[HISS] Pb3CdSSe3 (Cm), (010) surface, 4.2 Å film (remark: doubtful: it includes the strain energy of another functional's geometry): E_surf = 0.16 J/m^2
[MACE-MPA-0 (machine-learned potential)] Sr3CaZn2(110) slab (P4mm), 8.1 Å thick film: E_surf = 0.42 J/m^2
[PBEsol] Co2PtNi8(100) slab (C2/m), 18.4 Å thick film: E_surf = 3.02 J/m^2
[MACE-MPA-0 (machine-learned potential)] IrCo5Ni(100) slab (I4mm), 3.8 Å thick film: E_surf = 2.49 J/m^2